First-principles data

r2SCAN+rVV10 predicts that kawazulite (Bi₂Te₂Se) (T = 600 K) has a lattice heat conductivity of 0.96 W m-1 K-1, a phonon thermal conductivity of the isotopically pure crystal of 0.96 W m-1 K-1, a lattice thermal conductivity at a grain size of 100 nm of 0.75 W m-1 K-1, a phonon thermal diffusivity of 0.77 mm²/s, a constant-volume heat capacity of 1.25 MJ/(m³ K) and a heat-capacity-weighted anharmonic linewidth (% of frequency) of 7.2.
r2SCAN gives Sr₆ScAl(BO₃)₆ [R3̄, rhombohedral] (T = 600 K) a κL,a of 1.5 W m-1 K-1, a κph ∥ b of 1.5 W m-1 K-1 and a lattice thermal conductivity κl in the c direction of 2.1 W m-1 K-1.
r2SCAN predicts that KFe₂S₃ [Cmcm, orthorhombic] (T = 300 K) has a κL,a of 0.44 W m-1 K-1, a κph ∥ b of 0.30 W m-1 K-1 and a lattice thermal conductivity κl in the c direction of 2.6 W m-1 K-1.
r2SCAN+U predicts that BaLaMnNbO₆ [P1, triclinic] (T = 300 K) has a lattice heat conductivity of 2.7 W m-1 K-1, a phonon thermal conductivity of the isotopically pure crystal of 2.7 W m-1 K-1, a lattice thermal conductivity at a grain size of 100 nm of 1.9 W m-1 K-1, a phonon thermal diffusivity of 1.1 mm²/s, a constant-volume heat capacity of 2.50 MJ/(m³ K) and a heat-capacity-weighted anharmonic linewidth (% of frequency) of 4.6.
r2SCAN+rVV10 predicts that Ag₂ScAlTe₄ [I4̄, tetragonal] (T = 300 K) has a κL,a of 0.66 W m-1 K-1, a κph ∥ b of 0.66 W m-1 K-1 and a lattice thermal conductivity κl in the c direction of 0.63 W m-1 K-1.
r2SCAN gives Cu₂HfTe₂Se [C2/m, monoclinic] (T = 300 K) a κL,a of 2.1 W m-1 K-1, a κph ∥ b of 3.8 W m-1 K-1 and a lattice thermal conductivity κl in the c direction of 1.5 W m-1 K-1.
r2SCAN predicts that wurtzite BeSe (T = 300 K) has a lattice heat conductivity of 81 W m-1 K-1, a phonon thermal conductivity of the isotopically pure crystal of 190 W m-1 K-1, a lattice thermal conductivity at a grain size of 100 nm of 32 W m-1 K-1, a phonon thermal diffusivity of 42 mm²/s, a constant-volume heat capacity of 1.91 MJ/(m³ K) and a heat-capacity-weighted anharmonic linewidth (% of frequency) of 0.21.
r2SCAN+U predicts that ScIn2CrO6 [R3] (at 300 K) has a κL,a of 12 W m-1 K-1, a κph ∥ b of 12 W m-1 K-1 and a lattice thermal conductivity κl in the c direction of 12 W m-1 K-1.